First-principles data

| Compound | Symmetry | Functional | Volume [A^3/atom] |
|---|---|---|---|
| Ir5Al4Si | R-3m, rhombohedral | r2SCAN meta-GGA | 13.4 |